First-principles data

MgAl2O4 spinel (Fd-3m), Mo on Al's site by DD-RSH-CAM (remark: less sure for a partly filled d or f shell; the host's gap may be too wide) -> (3+/2+) thermodynamic transition level above the valence band edge 1.94 eV, (3+/2+) thermodynamic transition level below the conduction band edge 7.29 eV, (2+/+) thermodynamic transition level above the valence band edge 3.08 eV, (2+/+) thermodynamic transition level below the conduction band edge 6.16 eV, (+/0) thermodynamic transition level above the valence band edge 4.39 eV, (+/0) thermodynamic transition level below the conduction band edge 4.84 eV
4H-SiC, boron atom occupying a carbon lattice site, global-minimum configuration found for each charge state by HSE06 (remark: not checked against measurements) -> (0/−) thermodynamic transition level above the valence band edge 0.67 eV, pressure dependence of the (0/-1) level above EV, d(ET − EV)/dP 3 meV/GPa, pressure derivative of the (0/-1) level depth below the conduction-band minimum -1 meV/GPa [expt.: SiC (4H, P63mc): defect level above the valence band 0.3 eV (for B, acceptor, shallowest site)]
monoclinic HfO2 (P21/c), Os on Hf's site, net spin 1 μB at charge -1 and 0 μB at charge -2 by DD-r²SCAN -> (−/2−) thermodynamic transition level above the valence band edge 5.16 eV, (−/2−) thermodynamic transition level below the conduction band edge 1.42 eV
zinc-blende AlAs (F-43m), Bi on Al's site by G₀W₀@r²SCAN + r²SCAN relaxation energies (remark: spin-orbit coupling matters here, and is left out; not converged with the cell's size; not checked against measurements) -> (2+/+) thermodynamic transition level above the valence band edge 0.62 eV, (+/0) thermodynamic transition level above the valence band edge 1.22 eV
ferroelectric orthorhombic ZrO2, gadolinium atom occupying a zirconium lattice site by r²SCAN with HSE06 band edges + a polaron self-interaction correction (remark: the carriers may be the host's own; a charge may not be stable; the host's gap may be too narrow; the carriers probably lie mostly on the host's atoms; this method missed its lab check; 4f levels left out) -> (+/0) thermodynamic transition level above the valence band edge 0.61 eV, (+/0) thermodynamic transition level below the conduction band edge 4.89 eV
2H-WSe2 (P6_3/mmc, hexagonal), lithium in an interstitial position by r²SCAN+rVV10 with HSE06 band edges + a hydrogenic model with r²SCAN's band mass (remark: a lower state may be missing) -> (+/0) thermodynamic transition level above the valence band edge 1.45 eV, (+/0) thermodynamic transition level below the conduction band edge 0.06 eV
ordered In0.75Al0.25As (P-43m, cubic), copper atom occupying an aluminum lattice site, ordered alloy by HSE06 (remark: spin-orbit coupling matters here, and is left out; may be too deep; less sure for a partly filled d or f shell; this method missed its lab check) -> (0/−) thermodynamic transition level above the valence band edge 0.26 eV, (0/−) thermodynamic transition level below the conduction band edge 0.77 eV, (−/2−) thermodynamic transition level above the valence band edge 0.64 eV, (−/2−) thermodynamic transition level below the conduction band edge 0.40 eV
WO3 (P2_1/c, monoclinic), tantalum atom occupying a tungsten lattice site by DD-RSH-CAM (remark: spin-orbit coupling matters here, and is left out; less sure for a partly filled d or f shell; the carriers may be the host's own; a charge may not be stable; this method missed its lab check) -> (3+/2+) thermodynamic transition level above the valence band edge 0.94 eV, (3+/2+) thermodynamic transition level below the conduction band edge 2.95 eV
2H-AlN, antimony atom occupying a nitrogen lattice site, global-minimum configuration found for each charge state by HSE06 (remark: not checked against measurements) -> (2+/+) thermodynamic transition level above the valence band edge 1.38 eV, pressure dependence of the (+2/+1) level above EV, d(ET − EV)/dP 7 meV/GPa, pressure derivative of the (+2/+1) level depth below the conduction-band minimum 37 meV/GPa
rhombohedral Sb2Te3 (R-3m), interstitial Mo by r²SCAN+rVV10 with HSE06 band edges (remark: an unsure finite-size correction; a lower state may be missing; spin-orbit coupling matters here, and is left out; less sure for a partly filled d or f shell; a charge may not be stable; this method missed its lab check) -> (2+/0) thermodynamic transition level above the valence band edge 0.24 eV, (2+/0) thermodynamic transition level below the conduction band edge 0.19 eV
Cl on S's site in free-standing monolayer WS2 (2H) under 2% biaxial compression by r²SCAN+rVV10 (remark: such values missed their lab check) -> (+/0) thermodynamic transition level above the valence band edge 1.31 eV, (+/0) thermodynamic transition level below the conduction band edge 0.79 eV, CTL (+1/0) w.r.t. vacuum -4.55 eV, (0/−) thermodynamic transition level above the valence band edge 2.02 eV, (0/−) thermodynamic transition level below the conduction band edge 0.09 eV, CTL (0/-1) w.r.t. vacuum -3.85 eV
β-Si3N4, niobium atom occupying a silicon lattice site, spin-polarized, total moment 1 μB at charge state 0 and 2 μB at charge state -1 by HISS (remark: this method missed its lab check) -> (0/−) thermodynamic transition level above the valence band edge 4.34 eV, (0/−) thermodynamic transition level below the conduction band edge 2.29 eV
BN (F-43m, cubic), oxygen atom occupying a nitrogen lattice site, global-minimum configuration found for each charge state by HSE06 (remark: not checked against measurements) -> (+/−) thermodynamic transition level above the valence band edge 5.45 eV, pressure dependence of the (+1/-1) level above EV, d(ET − EV)/dP 13 meV/GPa, pressure derivative of the (+1/-1) level depth below the conduction-band minimum -10 meV/GPa
copper interstitial in amorphous TiO2, averaged over the lowest-energy site in each cell by PBEsol on r²SCAN geometries (remark: not checked against measurements; a learned potential made the glass) -> (2+/+) thermodynamic transition level above the valence band edge 1.37 eV
Si-I, substitutional carbon impurity next to a lattice vacancy, global-minimum configuration found for each charge state by DD-r²SCAN (remark: the spin is unsure) -> (0/−) thermodynamic transition level above the valence band edge 0.60 eV, pressure dependence of the (0/-1) level above EV, d(ET − EV)/dP -18 meV/GPa, pressure derivative of the (0/-1) level depth below the conduction-band minimum 1 meV/GPa
a-SiOₓ with x = 1.5 and one extra Ga atom, averaged over the lowest-energy site in each cell by HSE06 on r²SCAN geometries (remark: not checked against measurements; the glass is a bond-switching model) -> (+/0) thermodynamic transition level above the valence band edge 2.53 eV
a vacancy of O beside a vacancy of O in the same plane in free-standing monolayer SnO by HSE06 (remark: an unsure charge correction; such values missed their lab check) -> (2+/+) thermodynamic transition level above the valence band edge 1.22 eV, (2+/+) thermodynamic transition level below the conduction band edge 2.78 eV, CTL (+2/+1) w.r.t. vacuum -4.88 eV
an adatom of Zr on free-standing monolayer 2H-MoS2 by HSE06 (remark: such values missed their lab check) -> (2+/+) thermodynamic transition level above the valence band edge 0.53 eV, (2+/+) thermodynamic transition level below the conduction band edge 1.69 eV, CTL (+2/+1) w.r.t. vacuum -5.85 eV
α-GeTe, gold in an interstitial position by HSE06 + a hydrogenic model with r²SCAN's band mass (remark: a lower state may be missing; spin-orbit coupling matters here, and is left out; less sure for a partly filled d or f shell; this method missed its lab check) -> (+/0) thermodynamic transition level above the valence band edge 0.73 eV, (+/0) thermodynamic transition level below the conduction band edge 0.00 eV
zinc-blende Si0.5Ge0.5, mercury atom occupying a silicon lattice site, ordered compound, not a random alloy, M_tot(q = 0) = 2 μB, M_tot(q = -1) = 1 μB by HISS (remark: the spin is unsure; this method missed its lab check) -> (0/−) thermodynamic transition level above the valence band edge 0.45 eV, (0/−) thermodynamic transition level below the conduction band edge 0.90 eV
C (Fd-3m, cubic), substitutional molybdenum impurity by r²SCAN with HSE06 band edges (remark: not converged with the cell's size; less sure for a partly filled d or f shell; the host's gap may be too narrow) -> (0/−) thermodynamic transition level above the valence band edge 4.11 eV, (0/−) thermodynamic transition level below the conduction band edge 1.19 eV
In atom adsorbed on the surface of a freestanding 1T-SnS2 monolayer by dielectric-dependent range-separated hybrid r²SCAN (remark: the defect holds the carrier little better than the perfect sheet does; such values missed their lab check) -> (2+/+) thermodynamic transition level above the valence band edge 0.23 eV, (2+/+) thermodynamic transition level below the conduction band edge 3.36 eV, CTL (+2/+1) w.r.t. vacuum -7.80 eV
1T-HfS2 (P-3m1, trigonal), arsenic in an interstitial position by r²SCAN+rVV10 with HSE06 band edges (remark: a lower state may be missing; the guest may have taken a host atom's site; not converged with the cell's size; a charge may not be stable) -> (3+/+) thermodynamic transition level above the valence band edge 1.44 eV, (3+/+) thermodynamic transition level below the conduction band edge 0.42 eV
an adatom of Ni on free-standing monolayer 1T-HfSe2 by dielectric-dependent range-separated hybrid r²SCAN (remark: such values missed their lab check) -> (0/−) thermodynamic transition level above the valence band edge 1.74 eV, (0/−) thermodynamic transition level below the conduction band edge 0.31 eV, CTL (0/-1) w.r.t. vacuum -4.75 eV, (−/2−) thermodynamic transition level above the valence band edge 2.11 eV, (−/2−) thermodynamic transition level below the conduction band edge -0.06 eV, CTL (-1/-2) w.r.t. vacuum -4.38 eV